Simulation summary

r²SCAN, on the structure from r²SCANh, of the electrons alone, at long wavelengths predicts that monoclinic Ga<sub>5</sub>Al<sub>5</sub>Sb<sub>8</sub>As<sub>2</sub> (P2) has a r2SCAN refractive index of 3.450 and an optical birefringence from the r2SCAN functional of 0.027.